Si dangling bond (backed by three O) with added SH near the interface of SiO2 on Si(110), 4.3 Å into the a-SiO$_{2}$ from interface 2 by HSE06 hybrid DFT (remark: one site in one model; shallow levels aren't counted; a lower structure may be missing) => thermodynamically stable charge state across the entire band gap of Si 0.00 e
interstitial O near the interface of HfO2/SiO2 on Si(001) (model 2), 3.2 Å into the amorphous HfO2 from interface 3, the second interface of SiO2 with HfO2, bonded to 1 Hf + 1 Si at charge -2 by TASK (remark: one site in one model; shallow levels aren't counted; includes a wider rearrangement of the stack; the defect moves or rebonds away from this site) => thermodynamically stable charge state across the entire band gap of Si -2 e